{"compound": "YbRhIn4", "space_group": "Pmma", "method": "r²SCAN", "shear modulus G [GPa]": 37.7, "modulus of elasticity [GPa]": 96.6, "Poisson's ratio ν": 0.28, "ρ [g/cm³]": 8.99, "hydrostatic bulk modulus [GPa]": 73.1, "universal anisotropic index": 0.30}
{"compound": "Ti3VIr2", "space_group": "P-3m1", "method": "r²SCAN", "shear modulus G [GPa]": 91.5, "modulus of elasticity [GPa]": 239, "Poisson's ratio ν": 0.31, "ρ [g/cm³]": 10.9, "hydrostatic bulk modulus [GPa]": 206, "universal anisotropic index": 0.02}
{"compound": "SrRh2Si2", "space_group": "I4/mmm", "method": "r²SCAN", "shear modulus G [GPa]": 71.4, "modulus of elasticity [GPa]": 170, "Poisson's ratio ν": 0.19, "ρ [g/cm³]": 6.46, "hydrostatic bulk modulus [GPa]": 78.1, "universal anisotropic index": 1.3}
{"compound": "cubic Laves phase ThOs₂", "method": "r²SCAN", "shear modulus G [GPa]": 28.8, "modulus of elasticity [GPa]": 82.9, "Poisson's ratio ν": 0.44, "ρ [g/cm³]": 17.9, "hydrostatic bulk modulus [GPa]": 224, "universal anisotropic index": 0.00}
{"compound": "Sc5Mg2Hf", "space_group": "I4/mmm", "method": "r²SCAN", "shear modulus G [GPa]": 34.2, "modulus of elasticity [GPa]": 85.4, "Poisson's ratio ν": 0.25, "ρ [g/cm³]": 3.94, "hydrostatic bulk modulus [GPa]": 57.0, "universal anisotropic index": 2.1}
{"compound": "BaAg₂CuV₂O₈", "space_group": "No. 2", "method": "r²SCAN", "shear modulus G [GPa]": 22.5, "modulus of elasticity [GPa]": 61.5, "Poisson's ratio ν": 0.36, "ρ [g/cm³]": 5.62, "hydrostatic bulk modulus [GPa]": 68.7, "universal anisotropic index": 2.3}
{"compound": "Ba₈GaSn₂", "space_group": "No. 12", "method": "r²SCAN", "shear modulus G [GPa]": 9.9, "modulus of elasticity [GPa]": 24.6, "Poisson's ratio ν": 0.25, "ρ [g/cm³]": 4.64, "hydrostatic bulk modulus [GPa]": 15.9, "universal anisotropic index": 0.54}
{"compound": "rubidium ozonide", "space_group": "No. 14", "method": "r²SCAN", "shear modulus G [GPa]": 9.5, "modulus of elasticity [GPa]": 24.6, "Poisson's ratio ν": 0.29, "ρ [g/cm³]": 3.13, "hydrostatic bulk modulus [GPa]": 18.4, "universal anisotropic index": 0.43}
{"compound": "FeGeF₆", "space_group": "No. 2", "method": "r2SCAN+U", "shear modulus G [GPa]": 18.8, "modulus of elasticity [GPa]": 47.1, "Poisson's ratio ν": 0.25, "ρ [g/cm³]": 4.12, "hydrostatic bulk modulus [GPa]": 26.9, "universal anisotropic index": 8.3}
{"compound": "La₄Ag", "space_group": "No. 139", "method": "r²SCAN", "shear modulus G [GPa]": 20.2, "modulus of elasticity [GPa]": 50.5, "Poisson's ratio ν": 0.25, "ρ [g/cm³]": 6.42, "hydrostatic bulk modulus [GPa]": 33.3, "universal anisotropic index": 0.44}
{"compound": "sanguite (KCuCl3)", "space_group": "P21/c", "method": "r2SCAN+rVV10", "shear modulus G [GPa]": 11.2, "modulus of elasticity [GPa]": 28.6, "Poisson's ratio ν": 0.28, "ρ [g/cm³]": 2.85, "hydrostatic bulk modulus [GPa]": 19.9, "universal anisotropic index": 0.79, "experiment": "density 2.86 g/cm³ (monoclinic)"}
{"compound": "NbMnNiPt", "space_group": "No. 47", "method": "r²SCAN", "shear modulus G [GPa]": 105, "modulus of elasticity [GPa]": 266, "Poisson's ratio ν": 0.27, "ρ [g/cm³]": 11.9, "hydrostatic bulk modulus [GPa]": 191, "universal anisotropic index": 0.66}